First-principles data

Calculations on substitutional sulfur on the nitrogen site (SN) (site 2 of 2) in TaWN in P31m, #157 (site fraction 1/9) with HSE06 yield a N(E) within ~0.4 eV of EF of 0.379 states/eV per atom.